ferroelectric lithium metatantalate in R3c, Co at the Ta position (Co_{Ta}), dopant-favourable growth limit, (Δμ_Co, Δμ_Ta) = (-1.77, -8.36) eV with respect to the elements by r²SCAN with HSE06 band edges (remark: not checked against measurements) -> ΔE_f(q = +4) with the Fermi energy at the VBM -1.33 eV, ΔE_f(q = +3) with the Fermi energy at the VBM -0.33 eV, ΔE_f(q = +2) with the Fermi energy at the VBM 1.03 eV, ΔE_f(q = +1) with the Fermi energy at the VBM 2.04 eV, ΔE_f(q = 0) with the Fermi energy at the VBM 3.45 eV, ΔE_f(q = -1) with the Fermi energy at the VBM 5.06 eV
tetragonal BaTiO3 in P4mm, As on O's site, on the 1b site with 2 Ti neighbours at a mean 2.05 Å, with the pure elements as reservoirs by HSE06 (remark: the perfect host is probably unstable at 0 K; an unsure finite-size correction; not checked against measurements) -> ΔE_f(q = +7) with the Fermi energy at the VBM -4.93 eV